We ran r2SCAN on HSE06 geometries on substitutional Mg on the Al site next to substitutional Mg on the Al site in AlN (charge -1, spin 1/2, about Cs symmetry, nucleus: N with 2 Al at 1.86 Å and 2 Mg at 2.07 to 2.14 Å, with the most spin) and found that its e²Qq/h (¹⁴N) is 5.19 MHz and its net unpaired spin inside the atomic Voronoi polyhedron is 0.640 electrons.

When 1H-MoS2 monolayer (free-standing) with two nearest-possible S vacancies on opposite faces, plus one O atom is calculated with transition-state theory on r2SCAN+rVV10 (remark: not checked against measurements; bonds of the sheet break open; only between two bound sites, not for getting free; assumes that the spin changes freely; leaving the opening costs more; rough, by a factor of ten or more; no tunnelling), the log₁₀ of the rate in s⁻¹ of crossing the membrane's permeation barrier from the landing site (T = 25 °C) is -7.3, the log10 of the frequency factor in s⁻¹ for through-sheet crossing from the as-landed state at 25 °C is 13.2, the log₁₀ of the rate in s⁻¹ of crossing the membrane's permeation barrier from the landing site (T = 400 °C) is 4.0 and the log10 of the frequency factor in s⁻¹ for through-sheet crossing from the as-landed state at 400 °C is 13.1.

We ran r2SCAN+rVV10 on MeOH adsorbed on bare amorphous HfO2 (undissociated, 0.84 molecules/nm²) (remark: one small patch, and a learned potential made the glass; at best metastable, as a reacted form is lower in r2SCAN+rVV10) and found that its Bader net charge on the adsorbed molecule or its fragments is 0.04 e and its E_vac(after adsorption) − E_vac(before adsorption) is -0.51 eV.

We ran HSE on substitutional Ag on the Si site in 4H-SiC (4H polytype, charge 0, spin 3/2, on the hexagonal site of Si, about C3v symmetry, nucleus: C with 4 Si at 1.88 Å, 4.77 Å from the atom with the most spin, mean of 6 alike) and found that its smallest-magnitude principal value of the ¹³C hyperfine tensor is 3.08 MHz, its principal ¹³C hyperfine coupling constant of intermediate magnitude is 3.15 MHz, its principal ¹³C hyperfine coupling constant of largest magnitude is 6.72 MHz and its core-polarization contribution to the ¹³C isotropic hyperfine coupling constant is -1.15 MHz.

We ran r2SCAN+rVV10 on a polar o-phase (Pca21) Hf0.5Zr0.5O2 (111) layer between two grounded Ir (111) contacts (6 cation planes thick, ordered alloy, fcc Ir strained to fit the film, abrupt single-domain model, polarization counted from cubic fluorite, with 1/2 O removed and 1/2 F added for each outermost cation at its top interface, polarized away from the top interface) (remark: the same calculation in HSE06 missed its lab check) and found that its Φn (P pointing away from the interface) is 1.82 eV, its electron barrier height for polarization directed toward the interface is 2.25 eV, its hole barrier Φh at the interface with negative bound polarization charge is 2.75 eV and its depth of the valence-band maximum below the electrode Fermi level (P toward the interface) is 2.32 eV.

When substitutional C on the O site next to substitutional Cl on the O site in monoclinic ZrO2 (charge -2, spin 1/2, on the O site with 4 Zr at a mean 2.21 Å and the O site with 3 Zr at a mean 2.09 Å, about C1 symmetry, nucleus: Zr with 6 O at 2.11 to 2.28 Å and 1 Cl at 2.41 Å, with the most spin) is calculated with DD-PBE0 on HSE06 geometries, the net unpaired spin inside the atomic Voronoi polyhedron is 0.376 electrons.

We ran r²SCAN on the Ru-O pair (Ru on Co's site and interstitial O) in Co in Fm-3m (108-site supercell, 3.97 Å apart, sharing 1 host neighbour, O beside 6 Co, parallel moments) and found that its μ(Ru) is 1.25 μ_B and its μ(O) is 0.18 μ_B.

When TiN in Fm-3m ([111] tensile test at a constant confining pressure of 8 GPa, other stresses relaxed, stress and strain measured from the hydrostatically compressed state) is calculated with r²SCAN (remark: past the first instability in r2SCAN), the frequency of the softest non-translational phonon mode in a small supercell under 17.5% tensile strain (negative values denote imaginary modes) is -0.33 THz.

When In on Ge's site in rutile GeO2 in P42/mnm (charge -1) is calculated with r2SCAN + T-matrix (remark: not checked against measurements; the defect's scattering is probably a little low; a charged defect's resonance can depend on the cell's size), the f_res,min from the phonon scattering phase shifts, sharp or broad resonance is 3.3 THz.

We ran r²SCAN on vacancy-assisted Sn migration in MoP in P-6m2 (substitutional on the Mo site, paired with V_Mo) (remark: not checked against measurements; a structure wasn't relaxed in its final electronic state; an upper bound; activation energies built on it missed their lab check) and found that its barrier to migration parallel to the (001) plane is 3.77 eV, its upper bound on the 3D migration barrier is 4.52 eV and its energy of the highest solute–vacancy exchange transition state above the lowest-energy solute–vacancy pair is 0.62 eV.

When the gas-phase dissociative electron attachment e⁻ + Ni(OH)(iPr-amd) → Ni(OH) + iPr-amd⁻ (iPr-amd: N,N'-diisopropylacetamidinato) is calculated with B2GP-PLYP-D3(BJ)//ωB97X-D3(BJ) (remark: not checked against measurements; spin-contaminated; an electronic state is unsure), the 0 K thermochemical threshold energy is 2.32 eV.

When Co at the Σ9 (221)[1-10] symmetric tilt grain boundary in fcc Ir (solute in place of Ir, solute density per area 1.13 nm⁻²) is calculated with r²SCAN, the nearest-neighbor Co-Ir distance (shortest) is 2.65 Å, the Bader charge qB of the Co impurity is 0.65 e, the normal expansion relative to the clean grain boundary is -0.01 Å and the μ(Co solute) is 2.05 μ_B.

When substitutional Li on the Sb site in BiSbTe3 in P2/m (alloy with ordered site occupancies) is calculated with HSE, the Li–Te nearest-neighbour bond length for charge -2 is 2.90 Å and the lithium displacement from the lattice site in the -2 charge state is 0.10 Å.

We ran DD-PBE0 on HSE06 geometries on Li on Zn's site next to Mg on Zn's site in InGaZnO4 in P2/m (Ga and Zn ordered in rows, charge 0, spin 1/2, about C1 symmetry, nucleus: O with 2 Ga at 1.86 to 2.11 Å and 2 Zn at 2.03 to 2.04 Å, 2.65 Å from the atom with the most spin) and found that its ¹⁷O isotropic hyperfine coupling constant is -5.40 MHz, its axial component of the ¹⁷O hyperfine tensor, (A∥ − A_iso)/2 is -9.51 MHz, its nuclear quadrupole coupling constant of ¹⁷O is -2.71 MHz and its net unpaired spin inside the atomic Voronoi polyhedron is 0.050 electrons.

We ran rev-vdW-DF2 on a bilayer of H-WSeTe (Te-W-Se from the bottom) on H-WSeTe (Se-W-Te from the bottom) in AbA CbC stacking (atomic planes listed from the bottom, A/B/C for anions and a/b/c for cations) (remark: not checked against measurements) and found that its absolute VBM position (referenced to the vacuum above) is -5.506 eV and its conduction band minimum relative to the top vacuum level is -4.221 eV.

When an O atom (bonded to 2 Ga and 1 Zn; 3.67 Å from the defect) at interstitial H (charge +1; as a hydroxyl; nearest metals Zn at 2.4 Å, Ga at 2.5 Å, Ga at 2.8 Å, Ga at 2.8 Å and Ga at 2.9 Å) in amorphous Ga-Zn oxide (Ga:Zn = 2:1) is calculated with LAK on r2SCAN geometries (remark: such values missed their lab check; a learned potential made the glass; includes a lasting rearrangement of the glass), the nuclear quadrupole coupling constant C_Q of ¹⁷O is -4.94 MHz.